| Crystal | Symmetry | System | Theory | Remark | Defect formation energy at mid-gap [eV] |
|---|---|---|---|---|---|
| FrSc(SeO₄)₂ | P-3, #147 | oxygen self-interstitial, at the chemical potentials of the host's decomposition phases | r2SCAN with HSE06 band edges | - | 1.70 |
| ZnPtF₆ | R-3, #148 | zinc-site cobalt, growth conditions most conducive to defect formation | r2SCAN with HSE06 band edges | further charges may be stable | -0.10 |